At the PBE0-D3(BJ)//ωB97X-D3(BJ) level, the gas-phase ion-pair formation e⁻ + MoOS → MoO⁺ + S⁻ + e⁻ (remark: not checked against measurements; a ground state's spin is unsure) shows a thermochemical onset at 0 K of 10.24 eV.

According to CCSD(T)//ωB97X-D3(BJ), the TiH⁻ + O dissociation channel of electron attachment to an isolated Ti(O)H molecule (remark: not checked against measurements; some of this molecule's thresholds have a large triples correction) has a thermochemical onset at 0 K of 6.43 eV.

According to r²SCAN-D4//ωB97X-D3(BJ), the polar dissociation of an isolated CoClBr molecule to CoBr⁺ and Cl⁻ by electron impact (remark: not checked against measurements; an electronic state is unsure) has a thermochemical onset at 0 K of 9.20 eV.

According to ωB97M-V//ωB97X-D3(BJ), the gas-phase dissociative ionization e⁻ + SnEt2Cl → SnEtCl + C2H5⁺ + 2 e⁻ (remark: not checked against measurements) has a thermochemical onset at 0 K of 9.24 eV.